1. amorphous InGaZnO<sub>4</sub> with a low mass density of 4.75 g cm⁻³, In atom (neighbours O at 2.07, 2.07, 2.11 and 2.20 Å; nearest metal Ga at 3.21 Å; 2.62 Å from the defect) at an O vacancy (charge +2; the missing O was bonded to 3 In; nearest metals In at 2.4 Å, In at 2.6 Å, In at 2.9 Å, Zn at 3.1 Å and In at 4.0 Å): LAK on r2SCAN geometries (remark: such values missed their lab check, which had only other elements; a learned potential made the glass) quadrupole coupling C_Q of ¹¹⁵In 382 MHz, field-gradient asymmetry η 0.70
2. non-crystalline In–Ga–Zn oxide with [In]:[Ga]:[Zn] = 2:1:1, In atom (bonded to 6 O; 3.40 Å from the defect) at an O vacancy holding two H (charge 0; as two H on metals; the missing O was bonded to 1 In, 1 Ga and 2 Zn; nearest metals In at 1.9 Å, Ga at 2.0 Å, Zn at 2.1 Å, Zn at 2.2 Å and Zn at 3.6 Å): HSE06 on r2SCAN geometries (remark: such values missed their lab check, which had only other elements; a learned potential made the glass) quadrupole coupling C_Q of ¹¹⁵In -330 MHz
3. amorphous In-Ga oxide (In:Ga = 1:2), In atom (bonded to 5 O; to 6 O without the defect; 2.93 Å from the defect) at interstitial H (charge -1; as H on metal; nearest metals Ga at 1.5 Å, Ga at 2.1 Å, In at 2.8 Å, Ga at 2.8 Å and In at 2.9 Å): DFT-r2SCAN (remark: such values missed their lab check, which had only other elements; a learned potential made the glass; usually not the lowest form at this charge; the sign means little, as η is near 1) quadrupole coupling C_Q of ¹¹⁵In -237 MHz, field-gradient asymmetry η 0.90
4. non-crystalline In–Ga–Zn oxide with [In]:[Ga]:[Zn] = 3:1:2, In atom (bonded to 5 O; to 6 O without the defect; 2.20 Å from the defect) at an O vacancy (charge +2; the missing O was bonded to 3 In; nearest metals In at 2.1 Å, In at 2.2 Å, In at 2.6 Å, In at 2.7 Å and Zn at 3.6 Å): DFT-r2SCAN (remark: such values missed their lab check, which had only other elements; a learned potential made the glass) quadrupole coupling C_Q of ¹¹⁵In -325 MHz, field-gradient asymmetry η 0.56
5. non-crystalline In–Ga–Zn oxide with [In]:[Ga]:[Zn] = 10:1:1, In atom (bonded to 6 O and 1 H; to 6 O without the defect; 2.05 Å from the defect) at an O vacancy holding one H (charge +1; as H on metal; the missing O was bonded to 4 In; nearest metals In at 2.1 Å, In at 2.2 Å, In at 2.3 Å, In at 2.6 Å and In at 3.5 Å): LAK on r2SCAN geometries (remark: such values missed their lab check, which had only other elements; a learned potential made the glass) quadrupole coupling C_Q of ¹¹⁵In -218 MHz
6. In-Ga-O in the amorphous phase (In:Ga at. ratio 3:1), In atom (bonded to 5 O; 3.95 Å from the defect) at an O vacancy holding one H (charge +1; as H on metal; the missing O was bonded to 3 In; nearest metals In at 2.0 Å, In at 2.1 Å, In at 2.2 Å, In at 3.7 Å and In at 3.7 Å): LAK on r2SCAN geometries (remark: such values missed their lab check, which had only other elements; a learned potential made the glass) quadrupole coupling C_Q of ¹¹⁵In 176 MHz
7. non-crystalline In–Ga–Zn oxide with [In]:[Ga]:[Zn] = 2:3:1, In atom (bonded to 6 O; 3.97 Å from the defect) at interstitial H (charge +1; as a hydroxyl; nearest metals Ga at 2.4 Å, Zn at 2.8 Å, In at 2.8 Å, In at 3.4 Å and In at 3.5 Å): DFT-r2SCAN (remark: such values missed their lab check, which had only other elements; a learned potential made the glass) quadrupole coupling C_Q of ¹¹⁵In -222 MHz, field-gradient asymmetry η 0.81
8. non-crystalline In–Ga–Zn oxide with [In]:[Ga]:[Zn] = 5:1:3, In atom (bonded to 5 O; 3.29 Å from the defect) at an O vacancy holding one H (charge +1; as H on metal; the missing O was bonded to 3 In and 1 Zn; nearest metals In at 1.9 Å, In at 2.5 Å, In at 2.5 Å, Zn at 2.6 Å and In at 3.3 Å): LAK on r2SCAN geometries (remark: such values missed their lab check, which had only other elements; a learned potential made the glass; includes a lasting rearrangement of the glass) quadrupole coupling C_Q of ¹¹⁵In -271 MHz